Calculated properties

Formula & Symmetry & Theory & Remark & Magnetic moment per atom [Bohr magnetons per atom] \\
\hline
PtHgCd & P-62m & DFT (r2SCAN) & - & 0.00 \\
Ti2TaNbC4 & R-3m & DFT (r2SCAN) & - & 0.00 \\
ZnSiP2 & Pna2_1 & hybrid DFT (HSE06) & - & 0.00 \\
Ba4Cu5Ag & R3m & DFT (r2SCAN) & - & 0.00 \\
Ti10V2Mo4N15 & I4/mmm & DFT (r2SCAN) & - & 0.03 \\
Zr2Ti3Si4 & P4_12_12 & DFT (r2SCAN) & - & 0.00 \\
BaLa3S4 & P6_3/mmc & r²SCAN+rVV10 & - & 0.00 \\
NaSr3SbO6 & R-3c & BEEF-vdW & - & 0.00 \\
BaSr2PtBO2N & P4/nmm & r²SCAN+rVV10 & - & 0.00 \\
(CO2)3(BCl3) & P1 & r²SCAN+rVV10 & - & 0.00 \\
PtGaSi & F-43m & DFT (r2SCAN) & - & 0.00 \\
Al4SiCN4 & R3m & HSEsol & - & 0.00 \\
Hf3AlC2 & P-3m1 & DFT-LDA & - & 0.00 \\
Ti4W6O25 & Cmmm & r²SCAN+U & the magnetic order is undecided & 0.01 \\
beta-HgCrO4 & - & DFT (r2SCAN) & - & 0.00 \\
BaY2O4 & P2/m & DFT (r2SCAN) & - & 0.00 \\